(101)-oriented alpha-cristobalite SiO2 with 4.9 Q3 Si-OH surface sites per nm², band of the rock of CH3 bonded to Si (the higher in wavenumber of 2 such; 2 modes per cell) at the reacting site after the step O-H* + SiMe2(NMe2)2 → O-SiMe2(NMe2)* + HNMe2, cell area 1.6 nm²
functional: GGA-PBEsol
remark: not checked against measurements; the product may have lower forms; rough, from few k-points
integrated IR absorption intensity per cell, summed over both in-plane polarisations: 250 km/mol

otherwise H-terminated Si(001)-2×1, band of the Si-B stretch of BH2 bonded to Ge and Si (mixed with the skeletal bend at Ge bonded to B and two Si; motion of the slab's own bonds; one mode per cell) at the reacting site after the step BH3(g) → BH2* + H* (at the two atoms of one dimer (bare Si and bare Ge)), cell area 2.4 nm²
functional: GGA-PBEsol
remark: not checked against measurements; the product may have lower forms
out-of-plane IR intensity per cell: 1.7 km/mol